Calculated properties

DFT-r2SCAN run on C at the coincidence interface of Mo(110) with Ti-terminated TiN(111), one solute atom per 0.98 nm², matched at 14:13 surface cells, rotated by 0.8°, TiN strained by 0.2% and -2.7% (remark: not checked against measurements; an idealized interface, with no sites tried inside the TiN) finished: energy change on moving the solute from an interstitial site in bulk Mo to the most stable segregation site = -2.32 eV
ωB97M-V/SMD//B3LYP-D4 with 12 explicit outer waters run on [Zr(OH)2(H2O)6]²⁺(aq), dodecahedral, singlet finished: average summed intrinsic atomic orbital charge of the outer-sphere waters = 0.57 e
r²SCAN-D4//ωB97X-D3(BJ) run on gas-phase dissociative electron attachment e⁻ + GeMe3(dmae) → GeMe3 + dmae⁻, dmae: 2-dimethylaminoethoxo (remark: not checked against measurements) finished: thermodynamic threshold energy at 0 K = 2.05 eV
PBE0-D3(BJ) on r²SCAN+rVV10 geometries run on compacted SiO2 glass, one HF molecule, at one cell's lowest site, centred 2.58 Å from the nearest atom of the undisturbed glass, closest contact H to O 1.66 Å (remark: not checked against measurements; the glass is a bond-switching model) finished: incorporation energy relative to the isolated gas species (negative if bound) = -0.40 eV
PBEsol ΔSCF on r²SCAN+rVV10 geometries run on hydroxylated α-Al2O3(0001) surface with 15.3 bridging OH groups per nm², O atom (in Cl3HMoO; bonded to H and Mo; accepting an H bond from O) of the adsorbed product of the step O-MoCl4* + H2O → O-MoCl3(OH)* + HCl (earlier: MoCl5 binds at O-H and loses Cl as HCl), coverage 0.73 per nm² (remark: not checked against measurements; the product may have lower forms) finished: O 1s XPS peak shift in binding energy, referenced to O with 2 bonded H neighbours in H2O vapour = -4.18 eV
DFT-r2SCAN run on Pt (platinum) (space group Fm-3m), in shear on (111) along [11-2], other stresses relaxed (remark: a lower, probably false magnetic state was set aside; run without spin, though a magnetic state lies lower at the highest stress) finished: volume strain ε_V under 1.4% applied shear strain = 0.0 %, volume strain ε_V under 2.4% applied shear strain = 0.0 %, volume strain ε_V under 3% applied shear strain = 0.0 %, volume strain ε_V under 3.5% applied shear strain = 0.1 %, volume strain ε_V under 4.4% applied shear strain = 0.1 %, volume strain ε_V under 5.2% applied shear strain = 0.1 %
HSE06 on r²SCAN geometries run on amorphous oxide with a metal composition of In:Ga:Zn = 10:1:1, O atom (bonded to 2 In and 1 Ga at 1.81 to 2.20 Å), defect-free, quenched sample 4 (remark: such values missed their lab check; a learned potential made the glass) finished: ¹⁷O QCC (C_Q) = 4.83 MHz
DFT-r2SCAN run on TaC (tantalum monocarbide) (space group Fm-3m), vacancy-mediated manganese diffusion, on C's site, paired with a vacancy of C (remark: not checked against measurements) finished: solute–vacancy binding energy (positive = attractive) = 0.10 eV
r²SCAN+rVV10 run on Ruddlesden-Popper Ba3Ti2O7, (001) film at 0% biaxial strain, space group Fmm2, the ideal Ruddlesden-Popper cell's axes a ≤ b (remark: this method missed its lab check; functionals disagree on how polar it is; the cell is polar, so this may be a frozen ferroelectric's response; r2SCAN+rVV10 missed a lab check of how strain shifts anatase's soft mode) finished: soft-mode frequency along the a axis = 160 cm⁻¹, soft-mode frequency along the b axis = 160 cm⁻¹, soft-mode wavenumber along c = 140 cm⁻¹, a-axis soft-mode contribution normalized to the a-axis ionic dielectric constant = 0.49, soft-mode fraction of the ionic dielectric tensor component ε_ion,bb = 0.49, soft-mode fraction of the ionic dielectric constant along c = 0.12
DD-RSH-CAM run on anatase titania (space group I4_1/amd), nitrogen interstitial (remark: a lower state may be missing; an unsure finite-size correction; this method missed its lab check) finished: (5+/3+) level relative to the valence band maximum = 2.20 eV, (5+/3+) level's depth below the conduction band minimum = 2.46 eV
PBE0-D3(BJ) run on gas-phase reaction RuF3 → RuF2 + F (remark: not checked against measurements; spin-orbit coupling is treated only roughly) finished: bond-breaking enthalpy at 298 K = 310.9 kJ mol⁻¹, ΔrS(298 K, 1 bar) = 107 J/(mol K)
harmonic transition-state theory on rev-vdW-DF2 run on the reaction Si2H6* → 2 SiH3* on Si-terminated C54-TiSi2(111) precovered with 8.8 Si per nm², 1.36 nm² cell (remark: this method missed its lab check on clean surfaces' barriers) finished: 200 °C forward rate constant, log10(k/s⁻¹) = 2.7, 300 °C forward rate constant, log10(k/s⁻¹) = 4.3, 400 °C forward rate constant, log10(k/s⁻¹) = 5.5, log10(k_rev/s⁻¹) at 300 °C, per site at unit coverages = -3.1, log10 γ at 300 °C, γ = reaction probability per gas-surface collision = -7.9
DFT-HSE06 run on wurtzite GaN (space group P63mc), Cr on Ga's site, charge 0, spin 3/2, about C1 symmetry, nucleus: Ga with 4 N at 1.95 to 1.96 Å, 3.2 Å from the atom with the most spin, mean of 2 alike (remark: the isotropic part lacks core polarization) finished: A_iso(⁶⁹Ga) = 22.6 MHz, axial hyperfine coupling constant b of ⁶⁹Ga (with A∥ = a + 2b) = 1.30 MHz
rev-vdW-DF2 run on CH2C(CH)CH2 + O → CH2C(C)CH2 + OH reaction with all species adsorbed on Ru(10-15) finished: r(C···H) of the scissile bond in the transition structure = 1.43 Å, TS H···O distance (bond formation) = 1.37 Å, imaginary frequency of the transition state (magnitude, rigid slab) = 1421 cm⁻¹, Bader charge on the adsorbate in the transition state (net) = -1.41 e, zero-point energy correction to the forward activation energy = -0.09 eV
DFT-PBEsol run on HfCoAs (space group Pnma), r2SCAN structure, axes b < a < c (remark: its Fermi surface is small, so slight doping could change this greatly) finished: ρ₀λ product along a (constant mean free path approximation) = 231 ×10⁻¹⁶ Ω m², (ρ₀λ)_b, constant mean free path = 127 ×10⁻¹⁶ Ω m², resistivity–mean free path product for transport along c, constant-λ approximation = 173 ×10⁻¹⁶ Ω m², product of bulk resistivity and electron mean free path ρ_0λ (constant λ, conductivity averaged over directions) = 167 ×10⁻¹⁶ Ω m²
harmonic transition-state theory on rev-vdW-DF2 run on the reaction Al(CH3)2* → Al(CH3)* + CH3* on Al-terminated Al3Ti(110) (remark: this method missed its lab check on barriers; no saddle, as the path falls straight to the products) finished: 200 °C forward rate constant, log10(k/s⁻¹) = 12.0, 300 °C forward rate constant, log10(k/s⁻¹) = 12.0, 400 °C forward rate constant, log10(k/s⁻¹) = 12.0, log10(k_rev/s⁻¹) at 300 °C, per site at unit coverages = 11.5